Al31RhO48 (R3) / HSE06 / calculated band gap E$_g$: 5.1 eV
Nb$_8$Ta$_7$C$_{16}$Po (P$\bar{1}$) / r2SCAN / magnetization M: 0.0 Bohr magnetons per atom
LaYO$_4$ (Cm) / HSE06 with spin-orbit coupling where it matters, at 300 K / m*$_{DOS}$,e (HSE06): 1.33 m_e
MoSn$_3$Zn$_4$P$_{16}$O$_{48}$ (P1) / PBE0 / enthalpy of formation: -2.1 eV atom⁻¹
Mn$_3$Ta (P3m1) / r2SCAN+rVV10 / site magnetic moment (max.): 3.70 μ_B / magnetization: 0.00 T / absolute value of the spin polarization at E$_F$: 0.00 %
Cu2CdSnSe2S2 (Fmm2) / r2SCAN / enthalpy of formation: -0.5 eV atom⁻¹
beta-MoMgO$_4$ (C2/m) / HSE06 / magnetization M: 0.0 Bohr magnetons per atom
HfCrCo (Amm2), (111) surface / r2SCAN / surface energy σ: 2.5 J/m²